| Formula | Space group | Case | Method | Remark | Result |
|---|---|---|---|---|---|
| tetragonal NbAl3 | I4/mmm, no. 139 | tI8 D0₂₂, stretched along [100] under uniaxial stress | r2SCAN | past the first instability in r2SCAN | lateral strain in the [010] direction at 15% elongation -5.4 %; lateral strain in the [010] direction at 15.7% elongation -6.0 %; lateral strain in the [010] direction at 16.2% elongation -6.6 %; lateral strain in the [010] direction at 16.9% elongation -7.3 %; lateral strain in the [010] direction at 17.5% elongation -9.1 % |
| cubic MgO | Fm-3m, no. 225 | iron replacing magnesium (Fe_Mg), charge -1, spin 3/2, about D2h symmetry, nucleus: O with 5 Mg at 2.00 to 2.08 Å and 1 Fe at 2.23 Å, 2.23 Å from the atom with the most spin, mean of 4 alike | HSE06 | - | ¹⁷O A_iso -11.1 MHz; electron–nuclear dipolar coupling constant T for ¹⁷O (A∥ = A_iso + 2T) -1.68 MHz; net spin within the atom's Voronoi cell 0.023 electrons; atomic s spin population ρs (PAW sphere) 0.004 electrons; p-orbital spin population in the atom's PAW sphere 0.014 electrons |
| (101)-oriented α-cristobalite SiO2 with 4.9 single surface silanol groups per square nanometer | - | etch step (*NH)SiF2(CH3) + HF(g) + NH3(g) → *NH2 + NH3(g) + SiF3(CH3)(g) (HF breaking the last Si-N back bond, with NH3 as the proton's relay), A_cell = 1.63 nm² | HSE06-D3(BJ)//r2SCAN+rVV10 with a ωB97M-V cluster correction | r2SCAN+rVV10 missed its lab check on barriers; a lower path may exist; a proton is already shared or passed in the adsorbed state | forward barrier from the adsorbed state 0.55 eV |
| single Zr_Rh defect on a site 0.7 Å under the stepped (211) surface of Rh | - | - | BEEF-vdW on rescaled rev-vdW-DF2 geometries | the same calculation in rev-vdW-DF2 missed its lab check on pure metals | substitution energy of Zr for Rh relative to bulk Zr and bulk Rh -2.62 eV; segregation energy ΔE_seg referenced to a like site 4.5 Å beneath the surface (negative values favour this site) -0.59 eV |
| elementary step CH3OH* → CH2OH* + H* on C6H6-covered Mo(321) with 1.2 preadsorbed C6H6 per nm² | - | slab cell with a surface area of 1.67 nm² | harmonic transition-state theory on r2SCAN+rVV10//rev-vdW-DF2 | the same calculation in rev-vdW-DF2 missed its lab check on clean surfaces' barriers | log10 of the forward rate coefficient in s⁻¹ at 200 °C 6.8; log10 of the forward rate coefficient in s⁻¹ at 300 °C 7.7; log10 of the forward rate coefficient in s⁻¹ at 400 °C 8.4; base-10 logarithm of the per-site reverse rate constant in s⁻¹ at 300 °C and unit coverages 0.0 |
| amorphous InGaZnO_x (In/Ga/Zn molar ratio 4/1/1) | - | In atom (with a share of the trapped electrons; neighbours O at 2.08, 2.18, 2.21 and 2.23 Å; nearest metal In at 2.99 Å; 1.88 Å from the defect) at an O vacancy with one H 4.0 Å away (charge -1; as H on metal; the missing O was bonded to 4 In; the metals nearest to the vacant site are In at 1.7 Å, In at 1.9 Å, In at 2.0 Å, Zn at 3.7 Å and Ga at 3.8 Å) | LAK ΔSCF on r2SCAN geometries | not checked against measurements; a learned potential made the glass; metals trap two of the electrons, and in HSE06 such forms are almost never as stable as charge +1; without the cell's charged background, about 0.2 eV higher per unit of positive charge | In 3d core-level shift (CLS) from the mean In binding energy in the pristine film 0.06 eV |
| triclinic ordered GeSe0.25S0.75 | P-1, no. 2 | chromium replacing germanium (Cr_Ge), ordered alloy, 2i site coordinated by 2 S and 1 Se, mean distance 2.48 Å | r2SCAN+rVV10 | - | Cr–S nearest-neighbour bond length for charge +1 2.36 Å; Cr displacement from the ideal lattice site, charge state +1 0.72 Å; Cr–S nearest-neighbour bond length for charge 0 2.40 Å; Cr displacement from the ideal lattice site, charge state 0 0.70 Å; Cr–S nearest-neighbour bond length for charge -1 2.48 Å; Cr displacement from the ideal lattice site, charge state -1 0.77 Å |
| bare cubic TaN(100), distorted | - | C atom (bonded to 3 H and C; one of 3 alike) of intact adsorbed dicobalt hexacarbonyl tert-butylacetylene, coverage 0.65 per nm² | RPBE ΔSCF on r2SCAN+rVV10 geometries | its lab check passed, but had no case like this; the thin slab distorts; the surface is metastable, as it has a lower form; a lower magnetic state wasn't used; partly dissociated, with a bond stretched by over 18%; the slab is probably too thin, so it may be 0.4 eV off; the hole is probably overscreened in this small cell; a charge-transfer final state, so the main line may lie higher | C 1s core-level binding energy (CLBE, Fermi-level reference, aligned to one measured peak) 284.70 eV |
| thermal ALD of RuAl on Al/Ru-terminated RuAl(110) from Ru(Me-amd)2(CO)2, then AlH3(N(CH3)3) | - | doses: 10 Pa for 2 s then 100 Pa for 10 s, with 5 s purges, Me-amd: N,N'-dimethylacetamidinate | a mean-field microkinetic model on rev-vdW-DF2 (worse than guessing on published processes) | this model missed its lab check; the precursor already loosens a ligand as it lands; the model has no sink for the precursor's carbon, so any that stays limits growth; the cycles deposit an excess of the co-reactant's metal, off the film's composition, with solid AlN favoured; the co-reactant alone keeps depositing its own metal | net GPC (Al, 200 °C) 1.1e+07 atoms/nm²; net GPC (Ru, 200 °C) 0.56 atoms/nm²; net GPC (Al, 300 °C) 1.2e+07 atoms/nm²; net GPC (Ru, 300 °C) 1.3 atoms/nm² |
| cubic AlAs | F-43m, no. 216 | shear plane (111), shear direction [11-2], isotropic tension held at 2 GPa, remaining stresses relaxed, with the hydrostatically expanded crystal as the stress and strain reference | r2SCAN | - | strain normal to the shear plane at 1.4% shear strain 0.0 %; strain normal to the shear plane at 3.5% shear strain 0.0 %; strain normal to the shear plane at 7% shear strain 0.0 %; strain normal to the shear plane at 10.5% shear strain 0.0 %; strain normal to the shear plane at 14% shear strain 0.0 %; strain normal to the shear plane at 17.5% shear strain -0.1 % |
| Si-I | - | antimony–silicon complex (Sb_Si–Si_i), total magnetization (μB): 1 for q = +2, 0 for q = +1 | HSE06 | it has rearranged away from the named sites; the pair isn't bound at some charges | trap level Et − Ev (2+/+) 0.29 eV; trap depth Ec − Et (2+/+) 0.85 eV |
| zinc-blende InP | F-43m, no. 216 | magnesium–vacancy complex (Mg_In–V_P), charge +2, atom: Mg with 3 P at 2.44 Å, part of the defect | PBEsol ΔSCF on r2SCAN geometries | such values missed their lab check, which had only other elements; one k-point can split like atoms by about 0.3 eV; the frozen core may make Mg's shifts 10 to 20% too large | Mg 2p binding energy minus that of magnesium substituting for indium in charge state -1 1.28 eV |